DFT results

Formula	Symmetry	Case	Functional	Remark	Result	observed
edgarite (FeNb3S6)	-	-	DFT (PBE)	-	density ρ 5.23 g/cm³; ΔE vs. competing phases -15 meV atom⁻¹; cohesive energy (E_coh) 5.47 eV per atom; DOS at the Fermi level 0.11 per eV per atom	density = 4.98 g/cm³ (edgarite)
La4Fe3O12	P2/m	-	r²SCAN+U	the magnetic order is undecided	magnetic moment 0.21 μB per atom	-
tetragonal magnesium tungstate	#141	temperature: 1200	PET-MAD corrected by r²SCAN, by heating in classical dynamics	-	lowest temperature at which the thermally averaged structure changes symmetry on heating in MD with a DFT-corrected force field 112 K	-
orthorhombic InAlP2	#26	-	DFT (r2SCAN)	-	enthalpy of formation -0.55 eV per atom	-